Calculated properties

IrY$_{2}$Ge in P2$_{1}$/m; r2SCAN meta-GGA; ΔE$_{f}$: -0.96 eV per atom
Ag$_{2}$La$_{4}$As$_{4}$SO in Cm; HSE06 hybrid DFT; average distance between O and its 4 nearest neighbours: 2.651 Å; average distance between S and its 4 nearest neighbours: 2.742 Å
(001)-oriented AuRh$_{2}$Mg$_{8}$ surface in C2/m, t$_{film}$ = 18.5 Å; DFT-LDA (remark: doubtful: it includes the strain energy of another functional's geometry); surface formation energy: 1.65 J m-2
CdI2-type nickel dioxide, palladium atom occupying a nickel lattice site ($\mathrm{Pd_{Ni}}$), 1-in-18 replacement; HSE06+D3(BJ) (remark: doubtful: it includes the strain energy of another functional's geometry); ΔE$_{sub}$: 1.63 eV
(110)-oriented AlCu$_{2}$Ta surface in P4/mmm, t$_{film}$ = 4.0 Å; r2SCAN meta-GGA; calculated energy gap: 0.00 eV
(11$\bar{2}$0)-oriented Zn$_{2}$HgMgS$_{4}$ surface in R3m, t$_{film}$ = 9.8 Å; HSE06 hybrid DFT; calculated energy gap: 2.71 eV
V3WCr in C2/m, (001) surface, 11.7 Å film; r2SCAN meta-GGA; average nearest-neighbor distance: 2.483 Å; vertical distance between the film's topmost and bottommost nuclei: 10.73 Å; shortest interatomic distance d$_{min}$: 2.353 Å
Sc$_{7}$Si$_{2}$Te$_{2}$ in Imm2; r²SCAN+rVV10; mean density of states in a window of roughly ±0.4 eV centred on E$_{F}$: 0.879 states/eV per atom